Calculated properties

Calculations on the reaction Hf(NMe2)4 → C8H23HfN4* + H* (by C-H scission; Hf(NMe2)4 = tetrakis(dimethylamido)hafnium) at a full inhibitor layer of hexamethyldisilazane (bound by SiMe3(NHSiMe3) → Si2C6H18N* + ½ H2; 1.9 per nm²) on clean Ru(0001) (A = 1.57 nm² per cell) with r2SCAN+rVV10 (remark: other bonds change too) yield an atoms-in-molecules (AIM) charge of the reacting Ru atom at the transition state of 0.04 e, an atoms-in-molecules (AIM) charge of the reacting C atom at the transition state of 0.30 e and an atoms-in-molecules (AIM) charge of the reacting H atom at the transition state of -0.05 e.